a free-standing (111) film of 6 cation layers cut from polar orthorhombic (Pca21) ZrO2, polar axis c, with 1 × (OH⁻ added on the positive face and H⁺ added on the negative face), doped with 2 Y for Zr and 1 O vacancy per 46 Å² cell, dopants in the outermost cation layer at the polarization's negative face; r²SCAN+rVV10 (remark: not checked against measurements; includes a lasting rearrangement of the host); solution energy with chemical potentials set by bixbyite-type Y2O3 and m-ZrO2: -0.424 eV per Y
a free-standing (100) film of 6 cation layers cut from polar orthorhombic (Pca21) Hf0.5Zr0.5O2, polar axis c, Hf and Zr in alternate planes, 1×2 cell, bare, doped with 1 Y for Hf and 1 interstitial H per 51 Å² cell, dopants in the second cation layer at the face with the lower vacuum level before doping; PBEsol on r²SCAN+rVV10 geometries (remark: not checked against measurements; includes a move of the H to the surface); dissolution energy of bixbyite Y2O3 and H2O in the host, releasing monoclinic HfO2: -0.852 eV per Y; doping-induced change in the vacuum-level step (face with the higher undoped vacuum level minus face with the lower): 1.42 eV